Simulation summary

crystal & symmetry & functional & remark & result \\
\hline
SrCa3Te3S & Amm2 & DFT-r2SCAN & doubtful & electron band mass 0.37 m0 \\
Nb$_3$Ta$_2$Ti & R$\bar{3}$m, No. 166 & mBEEF & - & E$_{form}$ 0.15 eV/atom \\
Co$_3$IrZr$_2$ & R$\bar{3}$m, No. 166 & DFT-HSE06 & without LO-TO splitting & ω$_{max}$(Γ) 308 1/cm \\
Au$_5$Cr & Pmmm, No. 47 & r2SCAN+rVV10 & - & mean atomic volume 16.9 Å³ per atom \\
MgYPt2Si2 & P-3m1 & DFT-HSE06 & - & calculated E$_g$ 0.00 eV \\
Br$_3$Cl$_4$I & Pm, No. 6 & PET-OMat-S+D3(BJ) (machine-learned potential) & - & arithmetic mean of the Voigt and Reuss shear moduli 4.69 GPa; VRH-averaged elastic modulus E 12.20 GPa; ω$_{max}$(Γ) of the simulation cell 327.1 1/cm; ICl–BrCl mixing energy (Cm endmembers as reference) 7.954 meV/atom; Voigt-Reuss-Hill Poisson ratio ν$_{VRH}$ 0.300 \\
Al$_3$CoPt$_2$Ti$_3$ & P$\bar{6}$2m, No. 189 & DFT-HSE06 & - & E$_{form}$ -0.81 eV/atom \\
CaCdCu$_4$O$_6$ & Pmm2, No. 25 & SevenNet-l3i5 (machine-learned potential) & - & B$_0$ 65 GPa \\